{"formula": "Ra₅Sb₄Te₃", "sg": "R3̄m", "xc": "r2SCAN+rVV10", "surface energy of the lowest termination of the easiest face [J/m²]": 0.47}
{"formula": "Ba₃YIn₂O₄", "sg": "P2₁/m", "xc": "r²SCAN", "surface energy of the lowest termination of the easiest face [J/m²]": 0.41, "work function of the lowest termination of the easiest face [eV]": 0.94}
{"formula": "La₁₁AgAl₆B₆₀", "sg": "P4/mmm", "xc": "r²SCAN", "surface energy of the lowest termination of the easiest face [J/m²]": 0.75, "work function of the lowest termination of the easiest face [eV]": 4.40, "share of Al in the easiest face as seen from above [%]": 76}
{"formula": "CaHf₂B₆", "sg": "P6/mmm", "xc": "r²SCAN", "surface energy of the lowest termination of the easiest face [J/m²]": 1.40, "work function of the lowest termination of the easiest face [eV]": 4.06}
{"formula": "Ca₂ScO₃", "sg": "I4/mmm", "xc": "r²SCAN", "surface energy of the lowest termination of the easiest face [J/m²]": 0.63}
{"formula": "Rb₂Ti₃₀Mo₆N₃₉", "sg": "P3̄1m", "xc": "r²SCAN", "surface energy of the lowest termination of the easiest face [J/m²]": 0.11, "work function of the lowest termination of the easiest face [eV]": 2.17}
{"formula": "Sc₂BiTe", "sg": "Pbcm", "xc": "r2SCAN+rVV10", "surface energy of the lowest termination of the easiest face [J/m²]": 0.91, "work function of the lowest termination of the easiest face [eV]": 4.20}
{"formula": "CsPt4Cd2In5", "sg": "P4/nmm", "xc": "r2SCAN+rVV10", "surface energy of the lowest termination of the easiest face [J/m²]": 0.19, "work function of the lowest termination of the easiest face [eV]": 1.40}